C (carbon) [Fd-3m, no. 227], Si_C, uncharged
functional: GGA-PBEsol
on-site IFC of Si (isotropic): 50.0 eV/Å²

amorphous mixed oxide of indium, gallium and zinc in the atomic proportions 4:1:1, In atom (bonded to 5 O; 3.70 Å from the defect) at an O vacancy holding one H (charge +1; as H on metal; the missing O was bonded to 3 In and 1 Zn; nearest metals Zn at 1.9 Å, In at 2.1 Å, In at 2.2 Å, In at 2.4 Å and In at 3.6 Å)
functional: r²SCAN
remark: such values missed their lab check, which had only other elements; a learned potential made the glass
¹¹⁵In quadrupolar coupling constant C_Q: -218 MHz
η (EFG): 0.74

amorphous InGaZnO4, O atom (bonded to 1 In, 1 Ga and 1 Zn; 2.81 Å from the defect) at interstitial H (charge -1; as a hydroxyl; nearest metals Zn at 2.5 Å, Zn at 2.5 Å, Ga at 2.7 Å, In at 2.9 Å and Ga at 3.0 Å)
functional: r²SCAN
remark: not checked against measurements; a learned potential made the glass; it may ionize in a larger cell; metals trap two of the electrons, and in HSE06 such forms are almost never as stable as charge +1; without the cell's charged background, about 0.2 eV higher per unit of positive charge; with the core hole its sign may differ
initial-state ΔBE(O 1s) vs. the O mean in the defect-free film: -0.33 eV
O 1s binding energy shift in the initial-state approximation, relative to the same atom without the defect: -0.18 eV

Cl substituting for Al at the Σ3 (112)[1-10] symmetric tilt grain boundary in CsCl-type RuAl, 1.15 solute atoms per nm²
functional: LAK + Landauer transport
remark: the same calculation in r2SCAN missed its lab check on pure metals' clean boundaries; may not be converged
segregation-induced change in GB specific resistance: 0.123 fΩ m²
specific resistance: 0.820 fΩ m²
mean electron reflectance: 52.8 %
Landauer G/A: 0.6439 ×10¹⁵ S/m²

five-coordinate site of GaF3(01-12), ligand transfer F* + SiHCl(CH3)2 → Cl* + SiHF(CH3)2, which hands Cl to a top Ga atom (originally bonded to 5 F), lateral cell area of 2.01 nm²
functional: rev-vdW-DF2//r2SCAN+rVV10
remark: not checked against measurements; the ligand ends on another atom
reaction energy from the separated reactants to the separated products: -0.60 eV
E_des(product): 0.54 eV

gaseous In(NHMe)3, name: tris(methylamido)indium
functional: ωB97M-V//ωB97X-D3(BJ)
N 2p contribution to the orbital from which the electron is removed in vertical ionisation: 85 %
H 1s contribution to the orbital from which the electron is removed in vertical ionisation: 10 %
r_rms (ionized orbital, vertical ionization): 1.9 angstrom

ligand exchange between [SbF3(OH)3]⁻ and HF yielding [SbF4(OH)2]⁻ and H2O in aqueous solution
functional: PBE0-D3(BJ)/SMD//B3LYP-D4 with no outer waters
remark: not checked against measurements, and ωB97M-V/SMD's mean absolute error on binding constants is 8.1 log units
common logarithm of the reaction equilibrium constant at 25 °C: 5.7

reaction Mo(CH2CHCH2)Cp(CO)2* → Mo(CH2CHCH2)Cp(CO)* + CO* on Mo(110) precovered with 1.7 CH2CHCH2 per nm², simulation cell of 1.75 nm² in the surface plane
functional: harmonic transition-state theory on RPBE//rev-vdW-DF2
remark: may be too fast, as any rise to the separated fragments isn't counted
log10 of the reactive sticking coefficient at 300 °C, neglecting site blocking by the layer: 0.0

the reaction BH* → B* + H* on W(110)
functional: rev-vdW-DF2
remark: not checked against measurements
ΔE_rxn (species adsorbed separately): 0.01 eV

zinc-blende GeSi [F-43m], Y on Si's site, ordered model, charge +1, Y relaxed off the site, no free-carrier scattering, 1e20 defects/cm³
functional: HSE06 (partly with r2SCAN force constants) + T-matrix and Boltzmann transport
remark: the same calculation in r2SCAN missed its lab check on dopants that give free carriers; rough, as its electronic state depends on the k-points; the real, disordered material conducts heat much less well
average phonon-defect relaxation rate 1/τ at 0.5 THz, mass mismatch only: 0.0068 ns⁻¹
average phonon-defect relaxation rate 1/τ at 1 THz, mass mismatch only: 0.13 ns⁻¹
average phonon-defect relaxation rate 1/τ at 1.5 THz, mass mismatch only: 0.86 ns⁻¹
average phonon-defect relaxation rate 1/τ at 2 THz, mass mismatch only: 5.1 ns⁻¹
average phonon-defect relaxation rate 1/τ at 3 THz, mass mismatch only: 36 ns⁻¹
average phonon-defect relaxation rate 1/τ at 4 THz, mass mismatch only: 17 ns⁻¹

AlN(10-10) with one NH2 on each surface Al atom and one H on each surface N atom, surface N atom (bonded to 2 H and Al, and to Al of the adsorbate; donating 2 H bonds to N; level with the adsorbate-free surface's top heavy atom) beside the adsorbed product of the step N-H* + AlMe3 → N-AlMe2* + CH4, adsorption density 1.08 nm⁻²
functional: r2SCAN ΔSCF on r2SCAN+rVV10 geometries
remark: its lab check passed, but had no case like this; the product may have lower forms
binding energy E_b of the nitrogen 1s level with respect to the vacuum level of the surface without adsorbates (calibrated to one measured line): 402.63 eV
ΔBE(N 1s) vs. the substrate peak: 1.77 eV
N 1s CLS in the initial-state approximation, relative to the substrate peak: 0.72 eV
screening component of the substrate-referenced nitrogen 1s binding-energy shift: 1.05 eV

Ta at the Σ9 (221)[1-10] symmetric tilt grain boundary in fcc Cu, substituting for Cu 1.6 Å from the boundary plane, one solute atom per 0.77 nm²
functional: r²SCAN
remark: this method missed its lab check
ΔE_seg (bulk Cu substitutional reference, negative = exothermic segregation): -0.21 eV